Simulation summary

According to r²SCAN, LiMn2S3 (lithium manganese sulfide) [Cmc21] (remark: the magnetic order is undecided) has a highest magnetic moment on any atom of 3.85 Bohr magnetons, a μ_0M_s of 0.00 T, an absolute value of the spin polarization at EF of 0.0 % and an energy advantage of parallel spin alignment over the best alternative arrangement of -0.8 meV per magnetic atom.
At the r²SCAN level, the Y-Co-Ni-Cu compound YCo3NiCu [P-6m2] shows a highest magnetic moment on any atom of 1.77 Bohr magnetons, a μ_0M_s of 0.68 T, an absolute value of the spin polarization at EF of 62 % and an energy advantage of parallel spin alignment over the best alternative arrangement of 5.4 meV per magnetic atom.
According to r²SCAN, LiNb2N4 (lithium niobium nitride) [Pmm2] has a highest magnetic moment on any atom of 0.45 Bohr magnetons, a μ_0M_s of 0.12 T, an absolute value of the spin polarization at EF of 100 % and an energy advantage of parallel spin alignment over the best alternative arrangement of 4.2 meV per magnetic atom.
According to r²SCAN, La2TiO4 [I4/mmm] has a highest magnetic moment on any atom of 0.66 Bohr magnetons, a μ_0M_s of 0.00 T, an absolute value of the spin polarization at EF of 0.0 % and an energy advantage of parallel spin alignment over the best alternative arrangement of -10 meV per magnetic atom.